| compound | symmetry | case | method | remark | formation energy from the elements [eV/atom] |
|---|---|---|---|---|---|
| Sc2AgZn | Cmcm | - | OFR2 | doubtful: it includes the strain energy of another functional's geometry | -0.33 |
| MgSc2Ru | P4/mmm | - | vdW-DF3-opt2 | - | -0.40 |
| Sc2Bi2Sb2Te9 | Cm | - | r2SCAN+rVV10 | doubtful: it includes the strain energy of another functional's geometry | -0.60 |
| ScCu7O12 | Im-3 | - | MACE-MPA-0 (machine-learned potential) | - | -0.92 |
| ordered Ta0.375Nb0.625N | P-6m2 | P-6m2-ordered, unlike-pair fraction 6% | r2SCAN meta-GGA | - | -1.37 |
| BaPt4Ag | F-43m | - | PET-OMat-S (machine-learned potential) | - | -0.35 |
| Hf3W | Immm | - | RPA@r2SCAN | - | 0.13 |
| YTi2As3 | I4/mmm | - | MS-B86bl | doubtful: it includes the strain energy of another functional's geometry | -0.98 |
| Be3HgZn3Se7 | R3m | - | GGA-PBEsol | - | -0.59 |
| Hf2NiAl3 | R-3m | - | MACE-MPA-0 (machine-learned potential) | - | -0.54 |
| ZrRu2N | P4/nmm | - | HSE06 hybrid DFT | doubtful | -0.76 |
| ordered Cd0.2Hg0.6Zn0.2Te | R3m | - | r2SCAN meta-GGA | - | -0.33 |
| GaSCl | P3m1 | - | N12 | doubtful: it includes the strain energy of another functional's geometry | -0.88 |
| ordered PbSe0.8Te0.2 | I4/m | - | PET-OMat-S (machine-learned potential) | - | -0.53 |
| LaMn2Si2N | Cmmm | - | PET-OMat-S (machine-learned potential) | - | -0.60 |
| CaTi2In4 | I4/mmm | - | PET-OMat-S (machine-learned potential) | - | -0.24 |
| Cr2B3 | Cmcm | - | r2SCAN meta-GGA | - | -0.33 |
| UCo4Ga | F-43m | - | DFT-LDA | - | -0.23 |
| Cu6AgAuZn4 | I4/mmm | - | GGA-PBEsol | - | -0.07 |
| Fe4Cd3Ge | P4/mmm | - | r2SCAN meta-GGA | doubtful: it relaxed to a cell whose proportions differ from the given one's by over 8% | 0.31 |
| Ag2FeCuP2O8 | P-4 | - | HSE06 hybrid DFT | doubtful: it relaxed to a cell whose proportions differ from the given one's by over 8% | -1.60 |
| CdTa2O6 | P42/mnm | - | BEEF-vdW | - | -2.51 |
| Ga3BPAs2Sb | P1 | - | HSE06 hybrid DFT | - | -0.23 |
| AgNi3Sn3 | Cm | - | GGA-PBEsol | - | -0.17 |